adsorbed HI on the NH-terminated TiN(111) surface, with NH groups occupying all of the next N positions, associative (non-dissociative) adsorption at 1.08 nm⁻²
functional: r2SCAN+rVV10
remark: an idealized termination; at best metastable, as a reacted form is lower in r2SCAN+rVV10
shortest nonbonded distance from adsorbate H to surface Ti: 2.73 Å
largest change in I-H bond length on adsorption: 0.038 Å